First-principles data

formula, symmetry, theory, heat of formation [eV atom⁻¹]
AgCsPaSbSe2, "Cmcm, no. 63", DFT (r2SCAN), -1.06